Simulation summary

We ran DFT-HSE06 on Al3PAs2 (space group Imm2, No. 44) (-1.5% biaxial strain in the (001) plane) and found that its calculated E_gap is 1.99 eV.
When HgZn3STe3 (space group P3m1, No. 156) (+2.4% biaxial strain in the (10-10) plane) is calculated with DFT-PBEsol, the minimum optical phonon frequency ω_min at the Γ point (imaginary modes negative) is 23.76 cm⁻¹.
We ran DFT-PBEsol on MoIr3 (space group Pm-3m, No. 221) and found that its electronic density of states near the Fermi level (within about 0.4 eV) is 0.797 states/eV per atom, its arithmetic mean of the Voigt and Reuss shear moduli is 235.2 GPa, its VRH-averaged elastic modulus E is 582.6 GPa, its elastic stiffness c11 is 619.6 GPa, its elastic stiffness c12 is 246.9 GPa and its elastic stiffness c44 is 274.9 GPa.
We ran DFT-r2SCAN on Zr4C2AsSe (space group P-6m2, No. 187) and found that its electronic density of states near the Fermi level (within about 0.2 eV) is 0.367 states/eV per atom.